Simulation summary

L12 MnPt3 [Pm-3m], +1.6% biaxial strain in the (110) plane
functional: r²SCAN+rVV10
net moment: 1.2 μB/atom
measured: unstrained MnPt3 (Cu3Au type, Pm-3m): saturation moment per atom = 1.01 μB (0 K, ordered state)

TaCo [Pm-3m], lattice parameters set to VCo values
functional: mTASK
net moment: 0.9 μB/atom

La2AlNiO6 [C2/m]
functional: DFT (PBEsol)
net moment: 0.1 μB/atom

LiSrCuF6 [P312], +0.75% uniaxial strain along [1-100]
functional: r2SCAN meta-GGA
net moment: 0.2 μB/atom